Calculated properties

| crystal | case | method | remark | result |
|---|---|---|---|---|
| gas-phase reaction SiHEt3 → SiEt3 + H | - | PBE0-D3(BJ) | - | r(Si-H), leaving ligand, reactant geometry 1.497 angstrom; total WMBO to the leaving ligand 0.92; relaxed force constant of the bond that breaks 266 N/m; net Bader charge on the leaving group in the reactant -0.69 e; De to unrelaxed fragments 390 kJ mol⁻¹ |
| reaction between surface-bound NH3 and one iodine adatom that leaves NH2 and HI adsorbed on the Si-terminated (10-11) face of hexagonal MoSi2 | - | r2SCAN+rVV10//rev-vdW-DF2 | not checked against measurements; the surface itself rearranges | reaction energy for separately adsorbed reactants and products 1.09 eV |
| interstitial H in amorphous In-Ga-Zn oxide (In:Ga:Zn = 4:1:1) | 174-atom sample no. 6 | DD-PBE0 + transition-state theory with r2SCAN prefactors | a learned potential made the glass; the activation energy is too high, to judge by measurements | log₁₀(D / cm² s⁻¹) in charge state +1 at 100 °C -22.5; log₁₀(D / cm² s⁻¹) in charge state +1 at 200 °C -17.7; log₁₀(D / cm² s⁻¹) in charge state +1 at 300 °C -14.6; log₁₀(D / cm² s⁻¹) in charge state +1 at 400 °C -12.4 |
| gas-phase ligand exchange between RhCl(PF3)2 and SiH2Cl2 to form RhH(PF3)2 and SiHCl3 | - | transition-state theory with Eckart tunneling on r2SCAN-D4//ωB97X-D3(BJ) | not checked against measurements; overstated, as the saddle lies below the reactants | log10 k at 100 °C (high-pressure limit, k in cm³ molecule⁻¹ s⁻¹) -11.2; log10 k at 200 °C (high-pressure limit, k in cm³ molecule⁻¹ s⁻¹) -10.9; log10 k at 300 °C (high-pressure limit, k in cm³ molecule⁻¹ s⁻¹) -11.4; log10 k at 400 °C (high-pressure limit, k in cm³ molecule⁻¹ s⁻¹) -12.0 |